Zn$_{12}$Ge$_{5}$SiO$_{24}$ (space group P1, no. 1) by r2SCANh => net moment 0.0 μB per atom
Yb$_{2}$Au$_{3}$Sn$_{2}$ (space group R$\bar{3}$m, no. 166) by r2SCAN+rVV10 => net moment 0.0 μB per atom
SiAsS (space group P-1) by r2SCAN+rVV10 => net moment 0.0 μB per atom
ThOs$_{2}$Ge$_{2}$ (space group I4/mmm, no. 139) by PBEsol => net moment 0.0 μB per atom
La$_{32}$PN$_{31}$ (space group P4mm, no. 99) by r2SCANh => net moment 0.0 μB per atom
HfV$_{3}$C (space group Pnma, no. 62) by r2SCAN => net moment 0.0 μB per atom
melilite-type Sr$_{2}$MnSi$_{2}$O$_{7}$ by r2SCAN => net moment 0.0 μB per atom
γ-TeO2 (space group P212121) by HSE06 => net moment 0.0 μB per atom
Li$_{4}$C$_{3}$ (space group C2/m, no. 12) by r2SCAN => net moment 0.0 μB per atom
La3Nd2Sn4 (space group P21/c) by r2SCAN+rVV10 (remark: 4f moments left out; the magnetic order is undecided) => net moment 0.1 μB per atom
Ti$_{4}$SnSb (space group P$\bar{6}$m2, no. 187) by r2SCAN => net moment 0.2 μB per atom
Er$_{2}$Te$_{4}$O$_{11}$ (space group C2/c, no. 15) by r2SCAN (remark: 4f moments left out) => net moment 0.0 μB per atom
Co$_{8}$GaO$_{4}$(PO$_{4}$)$_{3}$F$_{4}$ (space group P1, no. 1) by r2SCAN+U => net moment 0.0 μB per atom
In$_{5}$Bi$_{2}$ (space group C2/m, no. 12) by r2SCAN => net moment 0.0 μB per atom
CaGeN$_{2}$ (space group I$\bar{4}$2d, no. 122) by HSE06+D3 => net moment 0.0 μB per atom
Pd$_{2}$As (space group P$\bar{6}$2m, no. 189) by r2SCAN => net moment 0.0 μB per atom
Fe3Si (space group Fm-3m) by OFR2 => net moment 1.2 μB per atom [measured: saturation moment per atom = 1.15 μB (D0_3, polycrystal, 300 K, MPMS magnetometry)]
Ca$_{7}$ZnV$_{8}$O$_{16}$ (space group C2/m, no. 12) by r2SCAN => net moment 0.0 μB per atom
Na$_{2}$MgPb (space group P6$_{3}$/mmc, no. 194) by optB86b-vdW => net moment 0.0 μB per atom
TiRh (space group P4/mmm) by r2SCAN (remark: the magnetic order is undecided) => net moment 0.0 μB per atom
Sr2LaSbO6 (space group P21/c) by HSE06 => net moment 0.0 μB per atom
Ga$_{8}$Te$_{12}$S$_{3}$ (space group C2/c, no. 15) by r2SCAN+rVV10 => net moment 0.0 μB per atom
SnSi$_{53}$ (space group F$\bar{4}$3m, no. 216) by HSE06 => net moment 0.0 μB per atom
Ag$_{2}$CdGeSe$_{4}$ (space group Pc, no. 7) by r2SCAN+rVV10 => net moment 0.0 μB per atom